vanadyl molybdate (VMoO5) (space group P4/n) by r2SCAN+rVV10 -> density 4.23 g/cm³, energy above competing phases 4 meV/atom, cohesive energy 5.94 eV/atom
ZrTaOs2 (space group Pm-3m) by r2SCAN -> density 16.25 g/cm³, energy above competing phases 73 meV/atom, cohesive energy 7.91 eV/atom, states at Fermi level 0.87 per eV per atom